Computed values

## Bi2MgI2 (space group R-3m)
r²SCAN+rVV10 results
formation energy: -0.70 eV per atom

## Rb2VO3F (space group #8)
r²SCAN results
formation energy: -2.56 eV per atom